initially bare W(110), after adsorbing 7.1 N per nm², reaction 1/2 N2(g) → N(surface), 0.85 nm² cell; r2SCAN+rVV10 (remark: this method missed its lab check); integral reaction energy at this coverage, averaged from zero coverage -2.02 eV; average ΔE of reaction over the coverage range from 4.7 per nm² to the present coverage -1.71 eV